FePt4Zn in P4/mmm, No. 123, biaxial ε_∥ = -1.5%, (001) plane by SCAN+rVV10 => V/N 14 A^3/atom